Calculated properties

Q: What does HSE06 at r²SCAN's lattice give for an Al–vacancy defect pair (AlGa–VGa) in gallium(III) nitride (charge state -1, C1 symmetry)?
A: The d<sub>min</sub>(Al–N) at the defect is 1.808 Å.